First-principles data

At the r²SCAN+rVV10 level, calcium and hafnium co-doped GaN, rocksalt phase, at 16.7% and 16.7% of the cation sites, respectively (zero stress, one Ga32Ca8Hf8N48 special quasirandom structure (SQS)) shows an effective coordination of N atoms of 3.9 and an average bond distance of N to its bonded neighbors of 2.062 Å.

According to r²SCAN+rVV10, w-Ga0.75Sc0.25N:Al with Al at 25% of cation sites (zero stress, one Ga24Sc12Al12N48 special quasirandom structure (SQS)) has an effective coordination of N atoms of 3.9 and an average bond distance of N to its bonded neighbors of 1.962 Å.

At the r²SCAN+rVV10 level, wurtzite GaN with Ca on 25% of the cation sites and Ge on 25% of the cation sites (stress-free, one quasi-random Ga24Ca12Ge12N48 cell) shows an effective coordination of N atoms of 3.2 and an average bond distance of N to its bonded neighbors of 1.945 Å.

According to r²SCAN+rVV10, zinc and zirconium co-doped AlN, hexagonal BN-like polymorph with planarity enforced, 25% and 25% of cation sites respectively (zero stress, one Al24Zn12Zr12N48 special quasirandom structure (SQS)) has an effective coordination of N atoms of 4.2 and an average bond distance of N to its bonded neighbors of 2.018 Å.

According to r²SCAN+rVV10, Al0.67Sc0.33N in the zinc blende structure with magnesium occupying 8.33% of the cation sites and oxygen 8.33% of the anion sites (zero stress, one Al28Sc16Mg4N44O4 special quasirandom structure (SQS)) has an effective coordination of N atoms of 3.8, an average bond distance of N to its bonded neighbors of 1.955 Å, an effective coordination of O atoms of 3.8 and an average bond distance of O to its bonded neighbors of 1.990 Å.

At the r²SCAN+rVV10 level, Li/P co-substituted wurtzite AlN with cation-site fractions of 8.33% Li and 8.33% P (zero stress, one Al40Li4P4N48 special quasirandom structure (SQS)) shows an effective coordination of N atoms of 3.6 and an average bond distance of N to its bonded neighbors of 1.847 Å.

At the r²SCAN+rVV10 level, Al0.75Sc0.25N:Ga (50 cat%), layered hexagonal structure with the layers fixed flat (zero stress, one Ga24Sc12Al12N48 special quasirandom structure (SQS)) shows an effective coordination of N atoms of 4.2 and an average bond distance of N to its bonded neighbors of 2.012 Å.

At the r²SCAN+rVV10 level, Zn/Ta co-substituted wurtzite GaN with cation-site fractions of 33.3% Zn and 16.7% Ta (zero stress, one Ga24Zn16Ta8N48 special quasirandom structure (SQS)) shows an effective coordination of N atoms of 3.9 and an average bond distance of N to its bonded neighbors of 1.972 Å.